Calculated properties

Compound & Symmetry & Functional & Result \\
\hline
La$_{2}$Rh$_{2}$PtSi$_{3}$ & Amm2, no. 38 & r2SCAN meta-GGA & states at Fermi level with spin-orbit coupling 0.41 per eV per atom; cohesive energy with spin-orbit coupling 5.85 eV/atom \\
Mg2PtAl & P63/mmc & r2SCAN meta-GGA & states at Fermi level with spin-orbit coupling 0.26 per eV per atom; cohesive energy with spin-orbit coupling 3.79 eV/atom \\
Ca$_{2}$CuAu$_{3}$Sn$_{4}$ & P$\bar{4}$m2, no. 115 & r2SCAN meta-GGA & states at Fermi level with spin-orbit coupling 0.36 per eV per atom \\
Cu$_{3}$TiTe$_{2}$Se$_{2}$ & Cmm2, no. 35 & r2SCAN meta-GGA & states at Fermi level with spin-orbit coupling 0.67 per eV per atom \\
TaWC & P3m1, no. 156 & r2SCAN meta-GGA & states at Fermi level with spin-orbit coupling 0.33 per eV per atom; cohesive energy with spin-orbit coupling 7.93 eV/atom \\
Pd$_{3}$GaBi$_{2}$ & Cmc2$_{1}$, no. 36 & r2SCAN meta-GGA & states at Fermi level with spin-orbit coupling 0.31 per eV per atom \\
Y$_{7}$Co$_{2}$Bi$_{2}$ & Imm2, no. 44 & r2SCAN meta-GGA & states at Fermi level with spin-orbit coupling 0.64 per eV per atom \\
SnAs$_{2}$Te$_{4}$ & Cmcm, no. 63 & r2SCAN+rVV10 & states at Fermi level with spin-orbit coupling 0.03 per eV per atom \\
MoPt$_{2}$GeSi$_{2}$ & Pmc2$_{1}$, no. 26 & r2SCAN meta-GGA & states at Fermi level with spin-orbit coupling 0.19 per eV per atom \\
La$_{6}$Co$_{2}$Sn & Immm, no. 71 & r2SCAN meta-GGA & states at Fermi level with spin-orbit coupling 0.50 per eV per atom \\
Hf$_{2}$BSe & R$\bar{3}$m, no. 166 & r2SCAN meta-GGA & states at Fermi level with spin-orbit coupling 0.30 per eV per atom \\
Rh$_{5}$Ir$_{6}$Cu & Immm, no. 71 & r2SCAN meta-GGA & states at Fermi level with spin-orbit coupling 1.16 per eV per atom; cohesive energy with spin-orbit coupling 5.69 eV/atom \\